AlGaZn2Y (space group Imm2, no. 44) by DFT-PBEsol (remark: without LO-TO splitting) → top zone-centre optical mode 284 cm-1
MgHgS2 (space group P3m1) by PET-OMAD-S (machine-learned potential) (remark: without LO-TO splitting) → top zone-centre optical mode 347 cm-1
AcSr2NaTe2Se2 (space group P2/m, no. 10), uniaxially strained by +3% along [010] by DFT (r2SCAN) (remark: without LO-TO splitting) → top zone-centre optical mode 168 cm-1
Al8P7As (space group R3m, no. 160) by PET-OMAD-S (machine-learned potential) (remark: without LO-TO splitting) → top zone-centre optical mode 464 cm-1